Calculated properties

We ran r2SCAN+rVV10 on a substitutional As dopant (As(P)) in P (space group Cmce, No. 64) (sublattice concentration 1/24) and found that its mean density of states in a window of roughly ±0.4 eV centred on E_F is 0.053 states/eV per atom.

We ran AM05 on the (110) face of Ti-W-Ru-Cu compound TiWRuCu (space group P4mm, No. 99) (slab thickness = 8.8 Å) (remark: doubtful: it includes the strain energy of another functional's geometry) and found that its surface energy γ is 2.4 J m-2.

We ran PET-MAD-S 1.6 (machine-learned potential) on a two-dimensional crystal of 1T-TiSe₂ (1 layer thick) (remark: doubtful: it includes the strain energy of another functional's geometry) and found that its E_f is -1.3 eV per atom.

When As₃PNb₄O₁₆ (space group P1, No. 1) is calculated with SevenNet-0 (machine-learned potential), the E_f is -2.0 eV per atom.

We ran PBEsol+U on the (110) face of cesium nickel selenide (Cs₂Ni₃Se₄) (space group Fmmm, No. 69) (slab thickness = 10.8 Å) (remark: doubtful: it includes the strain energy of another functional's geometry) and found that its surface energy γ is 0.8 J m-2.

We ran PET-OMat-S (machine-learned potential) on a neutral Si-site vacancy (V(Si)) (site 3 of 3) in Ge₃Si₅ (space group Cmm2, No. 35) (Ge-rich case, periodic cell with 32 atoms) and found that its E_form is 3.0 eV.

We ran PET-MAD-S 1.6 (machine-learned potential) on aluminum indium fluoride (Al₂InF₉) (space group P3̄m1, No. 164) and found that its E_f is -3.5 eV per atom.

We ran PBEsol on a neutral P antisite on the In site (P(In)) (site 5 of 6) in In₆P₅Sb (space group P1, No. 1) (periodic cell with 36 atoms) and found that its average nearest-neighbor outward relaxation at the defect site is -0.122 Å and its largest host-atom relaxation distance is 0.237 Å.